DFT results

With r²SCAN, we obtain for Ni12ZnGe3 (P4/mmm) a formation energy of -0.21 eV/atom.
With r²SCAN, we obtain for monoclinic Cu1 Sc3 Se1 (C2/m, no. 12) a formation energy of -0.78 eV/atom.